Calculated properties

Crystal; System; Theory; Remark; Ionisation energy [eV]
In₃GaSe₄; ultrathin sheet; GGA-PBE; doubtful; 5.9